DFT (LDA) run on ordered Mg0.5Zn0.5Se0.5S0.5 (No. 9) (remark: doubtful: it includes the strain energy of another functional's geometry) finished: alloy formation enthalpy from the I-42d parent compounds MgZnSe2 and MgZnS2 = 3.815 meV per atom